{"compound": "W–4Re strained −1% glide, +0.5% normal", "method": "PBE in a virtual crystal", "USFE [J m⁻²]": 2.08, "C′ [GPa]": 166, "Peierls-Nabarro (P-N) stress τPN [GPa]": 1.33}